Calculated properties

## indium gallium zinc oxide (InGaZnO4) (P2/m), indium–oxygen divacancy (V(In)–V(O)), Ga and Zn ordered in rows, charge 0, spin 1/2, on the In site with 6 O at a mean 2.19 Å and the O site with 3 In and 1 Zn at a mean 2.12 Å, about Cs symmetry, nucleus: In with 6 O at 2.15 to 2.21 Å, 3.82 Å from the atom with the most spin
PBEsol on HSE06 geometries results
quadrupole coupling eQVzz/h of ¹¹⁵In: 141 MHz
net spin on the atom (in its Voronoi cell): 0.000 electrons

## elemental silicon (Si), S–Cl defect pair (S(Si)–Cl(i)), charge +1, Cs symmetry, local vibrational mode: the only one, mainly a stretch of Si-Cl
r²SCAN results
share of the mode's kinetic energy (on the defect's Cl): 0.54
share of the mode's kinetic energy (on a Si 2.04 Å from the defect's Cl): 0.42
share of the mode's kinetic energy (on the defect's S): 0.02
angle of the motion from a ⟨111⟩ direction (for the defect's Cl): 1 degrees

## clean β-Si3N4(0001) slab, In atom (bonded to 3 N of the surface) of reacted InMe3 (split into In (on N) and 3 × CH3 (on Si)), coverage 0.67 × 10¹⁴ cm⁻²
HSE06 ΔSCF on r2SCAN+rVV10 geometries results
remark: not checked against measurements; the surface is metastable, as it has a lower form; other products may be lower
core-level In 3d5/2 binding-energy shift (relative to In bonded to 3 C in gaseous InMe3): 0.62 eV

## adsorbate-free Ru (0001) facet, surface Ru atom (bonded to 9 Ru, and to Cl of the adsorbate; level with the adsorbate-free surface's top heavy atom; one of 11 alike) beside reacted SnCl4 (split into Sn (on Ru) and 4 × Cl (on Ru)), coverage 0.99 × 10¹⁴ cm⁻²
r2SCAN ΔSCF on r2SCAN+rVV10 geometries results
remark: its lab check passed, but had no case like this; other products may be lower
core-level Ru 3d5/2 binding energy (from the Fermi level, calibrated to one measured line): 279.74 eV
core-level Ru 3d5/2 binding-energy shift (relative to the substrate's own line): -0.25 eV
initial-state part of the Ru 3d5/2 shift (relative to the substrate's own line): -0.20 eV
final-state (screening) part of the Ru 3d5/2 shift (relative to the substrate's own line): -0.05 eV

## WCl6 on amorphous SiO2 with 4.1 OH/nm², molecular adsorption, coverage 0.69 nm⁻²
r2SCAN+rVV10 results
remark: one small patch, and a learned potential made the glass; the surface is metastable, as it has a lower form
net Bader charge on the adsorbate: 0.03 e
vacuum level shift on adsorption: -0.07 eV

## MoOI2 on Si/Mo(110) at an Si precoverage of 14.3 atoms/nm², cell cross-section 1.12 nm^2
optB88-vdW//rev-vdW-DF2 results
remark: the same calculation in rev-vdW-DF2 missed its lab check on clean surfaces; the surface itself rearranges; an adsorbed state may be short-lived
change in adsorption energy from the clean surface (positive if weaker): 2.66 eV

## amorphous indium gallium zinc oxide with an atomic ratio of In:Ga:Zn = 4:2:3, In atom (with a share of the trapped electrons; neighbours O at 2.15, 2.19 and 2.35 Å; H at 2.09 Å; nearest metal In at 2.75 Å; 1.44 Å from the defect) at an O vacancy holding one H (charge -1; as H on metal; the missing O was bonded to 3 In; nearest metals In at 1.4 Å, In at 2.1 Å, In at 2.3 Å, Zn at 2.9 Å and Zn at 3.3 Å)
r²SCAN results
remark: such values missed their lab check, which had only other elements; a learned potential made the glass; it may ionize in a larger cell; metals trap two of the electrons, and in HSE06 such forms are almost never as stable as charge +1
quadrupole coupling C_Q of ¹¹⁵In: 181 MHz
field-gradient asymmetry η: 0.73

## chlorine replacing one tantalum atom 3.3 Å below the nitrogen-terminated (10-11) face of ε-phase TaN
rev-vdW-DF2 results
remark: this method missed its lab check on pure metals
substitution energy (Cl taken from gaseous HCl minus ½ H2, Ta returned to solid Ta): 6.19 eV

## amorphous indium gallium zinc oxide with an atomic ratio of In:Ga:Zn = 3:2:1, O atom (neighbours Zn at 1.99 Å (which has 4 O), In at 2.16 Å (5 O), In at 2.17 Å (6 O), In at 2.46 Å (3 O); 2.4 Å from the defect) at an O vacancy (charge 0; the missing O was bonded to 3 In and 1 Ga; nearest metals In at 1.4 Å, Ga at 2.1 Å, In at 2.3 Å, In at 2.6 Å and Zn at 3.3 Å)
r2SCAN ΔSCF results
remark: not checked against measurements; a learned potential made the glass; it may ionize in a larger cell
core-level O 1s binding-energy shift (relative to its element's mean in the defect-free film): 0.05 eV

## hafnium zirconate (HfZrO4) (Pc), Pt incorporated on the Hf sublattice (Pt(Hf)), polar orthorhombic phase, alternating Hf/Zr (001) layers, charge state -2
r²SCAN results
remark: such values missed their lab check, which had only other elements
initial-state Zr 3d binding-energy shift from the perfect crystal (one atom 2.9 Å from the defect's centre): -0.21 eV
initial-state Zr 3d binding-energy shift from the perfect crystal (one atom 3.0 Å from the defect's centre): -0.24 eV
initial-state Zr 3d binding-energy shift from the perfect crystal (one atom 3.1 Å from the defect's centre): -0.26 eV
initial-state Zr 3d binding-energy shift from the perfect crystal (one atom 3.4 Å from the defect's centre): -0.25 eV
initial-state Hf 4f binding-energy shift from the perfect crystal (one atom 3.7 Å from the defect's centre): -0.49 eV
initial-state Zr 3d binding-energy shift from the perfect crystal (one atom 4.1 Å from the defect's centre, the lower in value of 2 sorts there): -0.61 eV

## bare W(110), reaction MoOCl4 → MoOCl3* + Cl* at a full inhibitor layer of butylphosphonic acid (bound by BuPO3H2 → PC4H10O3* + ½ H2; 5.4 per nm²), less one molecule per cell,, 1.48 nm² cell, gas at 10 Pa
transition-state theory on rev-vdW-DF2//r2SCAN+rVV10 results
remark: not checked against measurements; a product has no bond to the surface, and might desorb; each molecule is taken to wait as the bound ion; the inhibitors move aside, over an unknown barrier; the reference layer relaxed to a lower form; with estimated vibrations
log10 of the reverse rate constant in s⁻¹ (400 °C): 3.4

## wurtzite GaN with Be on 16.7% of the cation sites and Si on 16.7% of the cation sites, stress-free, one quasi-random Ga32Be8Si8N48 cell
PBEsol results
remark: not checked against measurements
lattice constant a: 3.088 Å
lattice constant c: 5.022 Å